Compound, Symmetry, Case, Theory, Bader charge of Li (in the lowest state) [e], Magnetic moment of Li (in the lowest state) [μB], Relaxation volume (in the lowest state) [Å³], Shortest Li-Si distance (in the lowest state) [Å], Shortest Li-Ni distance (in the lowest state) [Å]
Ni2Si, "Pnma, orthorhombic", "Li diffusion by exchange with a vacancy, on Ni's site, paired with a vacancy of Ni, axes b < a < c", r2SCAN, 0.84, 0, -2.9, 2.47, 2.48